DFT results

According to DFT (r2SCAN), orthorhombic Sc2Ra2O5 in Pbam has a position of the hole polaron level relative to the valence band edge of 1.30 eV and a self-trapping energy of the hole polaron of 0.47 eV.
According to DFT (r2SCAN), ilmenite-type SnMgO3 has a position of the hole polaron level relative to the valence band edge of 1.81 eV and a self-trapping energy of the hole polaron of 0.673 eV.
According to DFT (r2SCAN), tetragonal GaMg2AgS4 in I-42m has a position of the hole polaron level relative to the valence band edge of 0.50 eV and a self-trapping energy of the hole polaron of 0.17 eV.
At the DFT (r2SCAN) level, monoclinic W2HfO8 in C2/c shows a position of the hole polaron level relative to the valence band edge of 1.97 eV and a self-trapping energy of the hole polaron of 0.648 eV.
At the r2SCAN+rVV10 level, rhombohedral AgCSO3F3 in R-3 shows a position of the hole polaron level relative to the valence band edge of 2.02 eV and a self-trapping energy of the hole polaron of 0.804 eV.
According to DFT (r2SCAN), ilmenite-type MgGeO3 in R-3 has a position of the hole polaron level relative to the valence band edge of 2.16 eV and a self-trapping energy of the hole polaron of 0.814 eV.
According to r2SCAN+rVV10, orthorhombic NbK3S4 in Pnma has a position of the hole polaron level relative to the valence band edge of 0.78 eV and a self-trapping energy of the hole polaron of 0.168 eV.
At the DFT (r2SCAN) level, Cs2Li3GaO4 in Ibam shows a position of the hole polaron level relative to the valence band edge of 1.95 eV and a self-trapping energy of the hole polaron of 0.738 eV.
According to DFT (r2SCAN), La2Mo3O12 in C2/c has a position of the hole polaron level relative to the valence band edge of 2.73 eV and a self-trapping energy of the hole polaron of 0.941 eV.
According to DFT (r2SCAN), monoclinic LiLaC2O6 in C2/c has a position of the hole polaron level relative to the valence band edge of 2.08 eV and a self-trapping energy of the hole polaron of 0.912 eV.
At the DFT (r2SCAN) level, Ba3SiO5 in I4/mcm shows a position of the hole polaron level relative to the valence band edge of 1.25 eV and a self-trapping energy of the hole polaron of 0.504 eV.
At the DFT (r2SCAN) level, orthorhombic BaGeO3 shows a position of the hole polaron level relative to the valence band edge of 2.24 eV and a self-trapping energy of the hole polaron of 0.87 eV.
At the DFT (r2SCAN) level, Sc3Al5O12 in Ia-3d shows a position of the hole polaron level relative to the valence band edge of 2.48 eV, a self-trapping energy of the hole polaron of 0.82 eV and a depth of the self-trapped hole level on O of 2.48 eV.
According to r2SCAN+rVV10, trigonal InNa3Cl6 in P-31c has a position of the hole polaron level relative to the valence band edge of 3.10 eV and a self-trapping energy of the hole polaron of 1.168 eV.
According to DFT (r2SCAN), Sr6HfO8 in Fm-3m has a position of the hole polaron level relative to the valence band edge of 1.70 eV and a self-trapping energy of the hole polaron of 0.62 eV.
According to DFT (r2SCAN), monoclinic Pb2SiO6 in C2/c has a position of the hole polaron level relative to the valence band edge of 1.20 eV and a self-trapping energy of the hole polaron of 0.483 eV.